r²SCAN run on SnCrYO₅ (space group #2) finished: largest spin moment on one atom = 1.020 μB